Calculated properties

Crystal; Symmetry; Case; Method; Result
Cr1 Mn1 O4; Cmmm; -; r2SCAN; "density of states within about 0.2 eV of the Fermi energy 0.204 states/eV per atom; spin polarization near the Fermi level -98.27 %; highest spin moment of any atom 2.620 Bohr magnetons"
YCo3B2; P6/mmm; +2% biaxial strain in the (0001) plane; PBE; "density of states within about 0.2 eV of the Fermi energy 0.562 states/eV per atom; strain-induced change in total energy 8.442 meV/atom; mean in-plane stress (negative in compression) 5.894 GPa"